Q: What does GGA-PBE give for ordered Cd0.5Hg0.5S0.5Se0.5 (P222) (SL with (m, n) = (2, 2))?
A: The mean interatomic distance between mercury and its 4 nearest neighbouring atoms is 2.655 Å.